Relaxed structures from a DFT study of an O vacancy near the interface of HfO2/SiO2 on Si(001) (model 2)

They can include metastable forms and reference structures, such as a clean host or a free molecule. Learned potentials proposed many of the starting structures, and made any amorphous part.

A periodic cell (H8Hf66O259Si244, charge +2), relaxed in HSE06:
577
Lattice="10.8885 10.8885 0 -10.8885 10.8885 0 -0.2638 -0.329 39.0348" pbc="T T T"
O -2.955 7.987 0.232
O 7.923 8.02 0.219
O 2.718 8.094 0.294
O 2.722 18.948 0.271
O 2.623 2.662 0.374
O 2.628 13.459 0.424
Si -1.903 9.199 0.561
Si 9.003 9.191 0.606
Si -3.553 12.542 0.63
Si 1.643 17.774 0.641
Si -4.072 6.901 0.736
Si 1.609 6.947 0.657
Si 6.795 6.934 0.702
Si -7.077 9.198 0.742
Si 7.288 12.492 0.685
Si -1.937 14.35 0.746
Si 1.51 1.54 0.769
Si -1.987 3.438 0.773
Si 3.717 3.774 0.848
Si 3.812 9.221 0.785
Si 1.529 12.325 0.821
Si 3.704 14.581 0.904
Si -0.153 8.063 1.778
Si -0.129 18.915 1.759
Si -5.447 13.433 1.854
Si 5.434 13.397 1.929
Si -2.899 16.155 1.908
Si -0.17 2.589 2.028
Si -2.898 5.251 1.961
Si -8.271 10.764 1.994
Si -2.829 10.786 2.038
Si -0.157 13.451 2.013
Si 2.579 5.356 2.115
Si -5.557 8.062 2.11
Si 5.337 8.069 2.124
Si 2.637 10.737 2.098
Si 8.072 10.768 2.089
Si 2.591 16.21 2.135
Si -1.451 6.653 3.227
Si -1.454 17.535 3.209
Si 1.183 9.355 3.305
Si -6.833 12.106 3.287
Si -4.219 14.825 3.323
Si 1.197 20.257 3.256
Si 1.175 3.985 3.388
Si 3.998 6.658 3.437
Si -4.214 9.46 3.406
Si 6.677 9.451 3.441
Si -1.408 12.048 3.408
Si 4.064 12.087 3.368
Si 9.492 12.054 3.428
Si 1.172 14.848 3.393
Si 6.665 14.815 3.366
Si 4.005 17.538 3.437
Si -2.801 8.022 4.641
Si -8.244 13.477 4.635
Si -2.791 18.897 4.647
Si -0.155 5.347 4.72
Si 2.578 8.03 4.694
Si -2.824 13.461 4.669
Si 2.639 13.475 4.668
Si 8.074 13.458 4.696
Si -5.543 16.153 4.738
Si -0.163 16.223 4.706
Si 2.579 18.929 4.667
Si -0.061 21.576 4.741
Si -0.08 10.697 4.753
Si -5.574 10.78 4.755
Si 5.329 10.762 4.808
Si 5.342 16.157 4.76
Si -4.156 6.659 6.032
Si -9.573 12.091 6.022
Si 1.303 12.09 6.039
Si -1.488 14.825 6.05
Si -4.156 17.537 6.028
Si 1.244 17.56 6.037
Si -1.478 3.942 6.06
Si 1.249 6.666 6.062
Si -1.464 9.349 6.071
Si -6.944 9.382 6.051
Si 3.942 9.37 6.079
Si -4.177 12.128 6.062
Si 6.726 12.124 6.091
Si -6.917 14.809 6.07
Si 3.967 14.814 6.089
Si -1.452 20.234 6.066
Si -0.069 2.565 7.366
Si -2.825 5.303 7.417
Si 2.613 5.3 7.409
Si -5.551 8.008 7.376
Si -0.093 8.008 7.432
Si 5.342 7.993 7.385
Si -8.264 10.742 7.427
Si -2.829 10.739 7.401
Si 2.617 10.74 7.439
Si 8.076 10.73 7.412
Si -5.525 13.474 7.427
Si -0.082 13.457 7.37
Si 5.365 13.475 7.439
Si -2.828 16.184 7.414
Si 2.603 16.201 7.406
Si -0.088 18.892 7.426
Si 6.71 9.346 8.742
Si -4.185 9.354 8.739
Si -1.446 12.103 8.737
Si 9.456 12.102 8.739
Si 1.26 14.819 8.747
Si 1.268 3.923 8.75
Si -1.45 6.64 8.766
Si 3.986 6.65 8.773
Si 1.259 9.37 8.79
Si -6.876 12.09 8.751
Si 4.009 12.09 8.757
Si -4.168 14.837 8.793
Si 6.724 14.843 8.796
Si -1.451 17.525 8.76
Si 3.983 17.55 8.765
Si 1.265 20.26 8.78
Si -2.748 2.601 10.121
Si -0.106 5.268 10.111
Si -2.812 8.001 10.104
Si -5.529 10.716 10.093
Si -0.139 10.712 10.111
Si 5.361 10.712 10.09
Si -8.228 13.462 10.082
Si -2.755 13.488 10.126
Si 2.654 13.468 10.079
Si -5.542 16.187 10.141
Si -0.111 16.158 10.114
Si 5.344 16.196 10.135
Si -2.808 18.882 10.106
Si 2.637 18.914 10.149
Si -0.129 21.599 10.112
Si 2.636 8.019 10.15
Si -9.619 12.092 11.368
Si -4.126 12.072 11.385
Si 1.262 12.095 11.363
Si 6.767 12.071 11.376
Si 1.232 17.522 11.45
Si -4.149 6.65 11.477
Si 1.233 6.63 11.454
Si -6.866 9.392 11.501
Si -1.491 9.351 11.502
Si 4.023 9.387 11.499
Si -6.876 14.792 11.482
Si 4.011 14.798 11.474
Si -4.145 17.532 11.48
Si -1.485 20.236 11.499
Si -1.409 3.951 11.559
Si -1.413 14.838 11.562
Si 2.585 10.787 12.749
Si 5.449 13.397 12.744
Si 0.035 2.536 12.817
Si 2.605 5.275 12.783
Si -5.443 8.05 12.838
Si -0.144 7.954 12.845
Si 5.447 8.044 12.837
Si -8.301 10.787 12.76
Si -2.847 10.756 12.833
Si 8.044 10.754 12.825
Si -5.44 13.395 12.759
Si 0.03 13.422 12.819
Si 2.604 16.167 12.777
Si -0.14 18.842 12.848
Si -2.839 5.304 12.91
Si -2.839 16.188 12.919
Si 4.044 6.622 14.04
Si 4.042 17.515 14.036
Si -1.381 1.183 14.098
Si 1.267 9.366 14.076
Si -6.911 12.148 14.082
Si -1.384 12.072 14.11
Si 3.979 12.148 14.067
Si 1.27 20.252 14.083
Si 1.391 3.862 14.248
Si -4.15 14.704 14.235
Si 6.738 14.705 14.22
Si 1.39 14.75 14.241
Si -1.536 6.692 14.333
Si -4.209 9.483 14.301
Si 6.684 9.48 14.293
Si -1.53 17.577 14.335
Si -8.032 8.165 15.299
Si 2.854 8.169 15.291
Si -5.917 15.795 15.304
Si 4.974 15.797 15.29
Si -0.354 4.937 15.378
Si -0.227 10.537 15.431
Si -7.476 14.005 15.428
Si 3.416 14.008 15.407
Si -0.349 15.821 15.383
Si -0.227 21.43 15.427
Si -2.499 2.655 15.517
Si -5.993 10.54 15.51
Si 4.899 10.54 15.496
Si -2.499 13.543 15.536
Si -2.589 8.457 15.668
Si 8.306 8.456 15.66
O -1.464 3.857 15.892
O -6.996 9.297 15.87
O 3.891 9.301 15.861
O -1.46 14.744 15.902
O -1.354 9.474 16.005
O -1.352 20.366 15.998
O 2.185 7.386 16.546
H -10.474 11.177 16.611
H 0.419 11.167 16.614
O 2.201 18.265 16.559
H 5.274 5.278 16.716
H 5.275 16.163 16.704
O 0.363 5.383 16.753
O 0.383 16.261 16.752
O -2.818 12.772 16.945
O 8.071 12.767 16.921
O -5.798 11.267 16.97
O 5.101 11.271 16.952
O -7.062 13.586 16.997
O 3.844 13.595 16.974
O -3.287 8.294 17.174
O 7.615 8.288 17.168
Si 1.234 6.495 17.46
Si 1.24 17.379 17.466
Si -6.216 12.541 17.889
Si 4.686 12.549 17.866
O 0.158 7.523 18.102
O 0.153 18.407 18.091
Si -3.261 12.315 18.429
Si 7.639 12.314 18.408
O 2.154 5.632 18.484
O -3.256 10.672 18.511
O 7.663 10.672 18.494
O 2.142 16.524 18.511
Si -3.27 9.068 18.593
Si 7.631 9.069 18.582
O -4.785 12.902 18.607
O 6.116 12.9 18.591
O 4.046 7.325 19.027
O -6.862 7.322 19.078
O -7.272 12.309 19.129
O 3.624 12.329 19.103
O -6.705 9.881 19.393
O 4.153 9.889 19.355
O -2.225 1.988 19.535
Si -0.441 7.914 19.523
O -4.494 8.513 19.542
O -1.994 8.484 19.46
O 6.39 8.548 19.518
Si -0.438 18.778 19.52
O -1.996 19.35 19.465
Si 3.132 6.133 19.648
O -2.235 12.867 19.562
Si 3.119 17.005 19.682
Si 4.803 8.496 19.829
Si -6.08 8.481 19.873
O 4.156 5.048 20.237
Si -7.214 11.155 20.22
Si 3.69 11.175 20.192
O 4.151 15.917 20.25
O 0.588 8.82 20.305
O 0.593 19.674 20.311
O -0.8 6.552 20.37
O -0.788 17.417 20.366
O -0.369 3.648 20.631
O -4.159 16.701 20.61
O -4.168 5.773 20.66
O -0.388 14.543 20.669
Si -1.205 2.252 20.785
O 2.106 6.608 20.827
Si -1.206 13.136 20.807
O -0.15 0.979 20.904
O -0.119 11.891 20.901
O 2.103 17.455 20.881
O -8.611 10.705 20.962
O 2.303 10.751 20.965
Si -5.443 15.947 21.213
Si 5.424 15.916 21.247
Hf -2.651 6.834 21.331
Hf -2.638 17.732 21.313
O -6.595 8.33 21.423
O 4.288 8.343 21.376
O 4.669 11.531 21.411
O -6.266 11.517 21.465
Hf 2.052 8.482 21.645
O -5.182 14.422 21.646
O 5.636 14.391 21.702
Hf 2.027 19.339 21.683
Hf 0.153 5.218 21.758
Hf 0.14 16.098 21.81
O -3.871 10.482 21.89
O 7.061 10.523 21.879
Si -9.871 11.34 21.877
Si 1.046 11.381 21.884
O -2.028 2.237 22.195
O -2.01 13.084 22.227
O -1.795 8.727 22.268
O -1.796 19.598 22.271
O -1.769 5.615 22.477
O 6.813 7.914 22.515
O -1.766 16.523 22.481
O -4.074 7.894 22.551
Si -5.234 11.075 22.583
Si 5.675 11.091 22.552
O 5.116 5.694 22.743
O -10.152 9.951 22.719
O 0.771 9.978 22.702
O 1.562 1.6 22.834
O -5.807 5.676 22.771
Si -3.24 9.283 22.776
Si 7.649 9.297 22.757
O 0.64 7.283 22.88
O 1.556 12.514 22.879
O 0.624 18.146 22.904
O 2.001 4.944 22.979
O 2.006 15.806 23.09
O -0.174 3.896 23.243
O -0.175 14.769 23.301
O -7.944 8.084 23.496
O 2.967 8.114 23.461
Hf -5.941 7.658 23.591
Hf 4.971 7.691 23.572
O 5.31 9.913 23.634
O -4.904 12.331 23.557
O 5.964 12.341 23.558
Hf -5.428 14.457 23.576
Hf 5.38 14.451 23.634
O -5.592 9.926 23.709
Hf -0.431 8.716 23.877
Hf -0.481 19.566 23.91
Hf -1.83 3.085 23.951
Hf 1.554 3.173 24.049
Hf -1.81 13.91 23.995
O -7.215 13.867 24.247
Hf 1.549 14.048 24.159
O -3.677 3.878 24.31
Hf 2.068 6.453 24.342
O -3.005 9.773 24.308
O 7.899 9.781 24.288
O -3.62 14.731 24.309
O 3.651 13.779 24.377
Hf 2.039 17.332 24.41
O -1.812 7.504 24.799
O -1.887 18.37 24.884
O 3.891 6.517 25.147
O -0.195 2.235 25.156
O -4.691 7.477 25.242
O 6.203 7.503 25.238
O -0.187 13.099 25.246
O 3.887 17.377 25.16
O 0.859 5.095 25.335
Hf -4.354 11.168 25.34
Hf 6.577 11.223 25.316
O -0.113 10.084 25.377
O -2.702 12.552 25.376
O 8.212 12.63 25.358
O 0.781 15.986 25.436
O -0.176 20.915 25.41
O 0.767 7.708 25.498
O 0.676 18.526 25.495
O -5.576 15.28 25.818
O -1.732 4.338 25.902
O -1.749 15.177 25.945
O 5.266 15.231 25.919
Hf -0.786 6.144 25.954
O 1.979 3.049 26.051
Hf -0.839 17.038 26.062
Hf -3.131 8.406 26.237
O -5.128 12.825 26.177
O 1.971 13.998 26.192
Hf -1.102 0.722 26.335
Hf 7.747 8.518 26.261
O 5.799 12.807 26.28
Hf -6.963 13.739 26.338
Hf -3.701 3.521 26.439
Hf -1.154 11.55 26.368
O 5.602 9.984 26.455
Hf 3.902 13.65 26.507
Hf -3.708 14.357 26.467
O -5.37 10.05 26.587
O 8.141 10.465 26.645
Hf 5.31 6.316 26.709
O -2.782 10.351 26.7
Hf -5.61 6.274 26.754
Hf 0.293 3.546 27.024
Hf 1.065 9.243 26.98
O -8.134 8.966 27.075
Hf 0.188 14.412 27.084
Hf 0.807 19.946 27.086
O -1.641 7.443 27.256
O 2.973 9.022 27.327
O 3.362 11.887 27.347
O -1.417 18.674 27.324
O -7.554 12.047 27.351
O -3.979 16.046 27.531
O -3.984 5.151 27.592
O -1.023 2.185 27.741
O -0.046 5.431 27.758
O -4.286 7.702 27.759
O 6.662 7.713 27.756
O -1.188 13.03 27.77
O -10.803 10.764 27.893
O 0.064 10.775 27.887
O -0.271 16.286 27.866
Hf -6.789 10.222 27.969
O 3.925 6.436 28.19
Hf 4.547 10.256 28.169
O -7.016 14.639 28.158
O 3.904 17.165 28.169
O -3.698 13.595 28.425
O 7.39 13.644 28.356
O 3.843 14.355 28.432
O 1.25 2.624 28.544
O 0.841 7.97 28.483
O 1.091 13.487 28.615
O 0.897 18.653 28.641
O 6.583 10.179 29.047
Hf -0.811 6.921 29.132
Hf -7.728 13.035 29.23
Hf -8.046 7.676 29.327
Hf 2.774 7.973 29.311
O -6.232 8.636 29.318
Hf 2.883 12.637 29.277
Hf -0.904 17.875 29.278
O -8.42 9.91 29.394
O -6.196 11.645 29.382
O 4.774 11.855 29.435
Hf -0.124 1.287 29.485
O 4.634 8.664 29.536
O 2.61 10.293 29.514
Hf -3.756 15.348 29.521
Hf -3.638 4.451 29.563
O -2.159 8.31 29.624
Hf 6.777 12.14 29.629
Hf -0.387 12.155 29.558
O -1.792 5.164 29.679
Hf -4.327 8.032 29.747
Hf 6.591 8.216 29.755
O 8.837 11.633 29.777
O -2.022 16.267 29.806
Hf 4.154 5.099 29.863
O 6.021 6.133 29.925
Hf -4.303 12.091 29.932
O -4.912 5.956 30.029
O -2.167 19.318 30.033
O -4.065 10.028 30.107
O -2.273 11.754 30.128
Hf 4.178 15.529 30.128
O -5.459 14.254 30.199
O 5.841 14.038 30.34
O 2.752 6.296 30.503
O 2.789 16.867 30.508
O 2.782 3.686 30.592
O -9.047 12.187 30.58
O 1.431 12.157 30.635
O -0.293 10.327 30.72
O 2.922 14.073 30.907
O -0.113 21.386 30.939
O -0.208 2.875 31.034
O -0.211 6.464 31.022
O -0.114 17.27 31.009
O 1.756 8.342 31.11
Hf -2.207 9.886 31.12
O -0.423 13.727 31.12
Hf -9.002 10.158 31.24
O 2.041 19.09 31.239
Hf 8.737 10.283 31.323
Hf 1.729 10.274 31.381
O -3.206 14.728 31.431
Hf -1.086 4.667 31.548
O -2.946 3.924 31.568
O 7.184 11.988 31.586
Hf -1.21 15.576 31.613
O -3.264 8.05 31.711
O 6.954 9.184 31.657
O -4.567 12.256 31.82
Hf 1.655 2.928 31.996
O 4.838 5.044 32.073
Hf 1.362 13.615 32.121
O 4.932 15.403 32.207
Hf 1.535 6.663 32.256
O 3.471 10.297 32.279
O -7.24 10.42 32.335
Hf -4.992 14.098 32.315
Hf 1.581 17.391 32.29
Hf 6.28 13.675 32.425
O 0.843 4.695 32.499
O 0.797 15.467 32.54
O -7.12 13.181 32.644
O 5.344 7.618 32.672
O 4.763 12.505 32.9
O -4.971 6.809 33.002
O 1.222 11.618 33.048
Si -3.457 7.288 33.102
Si 6.313 8.821 33.125
O -2.17 10.219 33.112
O -9.282 11.754 33.069
Si 4.687 6.227 33.195
Si -7.433 11.709 33.198
O 3.296 17.21 33.249
Si -6.131 5.721 33.296
O -2.31 6.021 33.285
O 9.001 10.349 33.301
O -1.893 16.237 33.311
O 3.124 6.446 33.423
Si 4.316 11.053 33.405
O 0.493 7.622 33.63
O 0.591 18.379 33.663
O 5.545 10.072 33.804
O 7.526 8.412 34.126
O -4.65 14.237 34.234
O 6.73 14.066 34.335
O 1.317 2.839 34.438
O -3.181 8.206 34.386
O 5.576 5.864 34.484
O 1.608 13.524 34.462
Si -2.303 9.579 34.592
Si 1.791 11.844 34.559
O -0.913 4.241 34.682
Si 8.634 9.509 34.65
O 3.302 11.329 34.681
Si -9.256 12.126 34.694
O 5.106 16.059 34.747
Si -1.894 5.549 34.846
O -7.671 11.743 34.827
Si -1.679 16.01 34.886
O -0.711 14.695 35.042
Si 0.019 7.829 35.147
O -0.835 9.198 35.204
Si -4.611 15.494 35.228
Si 0.056 18.467 35.171
O -0.89 19.782 35.284
Si -4.573 4.319 35.382
Si 0.475 3.853 35.461
O -3.235 5.226 35.637
O -1.035 6.658 35.59
Si 0.778 14.455 35.599
O -3.081 15.8 35.643
O -0.913 17.236 35.579
O 0.639 0.608 35.738
O 1.396 5.1 35.769
O -3.04 10.415 35.779
O 0.909 11.295 35.766
O 1.617 15.785 35.799
O 7.895 10.308 35.864
O 1.278 7.684 36.169
O 1.355 18.372 36.167
O -5.492 15.266 36.544
O 0.232 2.946 36.771
Si 1.833 6.289 36.807
O 5.658 14.943 36.825
Si 1.973 17.006 36.82
O 3.446 6.232 36.941
O 0.695 13.56 36.933
O -1.361 11.92 37.032
O 3.592 16.954 36.971
O -1.593 1.149 37.104
Si -0.025 1.362 37.051
Si 0.236 12.006 37.069
Si -2.571 10.866 37.273
Si 8.237 10.832 37.353
Si 4.601 5.289 37.603
Si 4.72 15.99 37.667
O -1.966 9.628 38.149
O -3.769 11.6 38.1
O 1.062 5.978 38.201
O 8.976 9.679 38.232
O 6.993 11.489 38.176
O 1.173 16.73 38.211
O 0.692 0.744 38.329
H -1.862 3.515 38.433
O 5.675 6.178 38.411
O 0.785 11.352 38.423
H -1.795 14.388 38.397
O 3.878 4.212 38.529
O -5.146 6.061 38.456
H -6.703 9.437 38.56
H 4.172 9.493 38.611
O 3.896 14.99 38.587
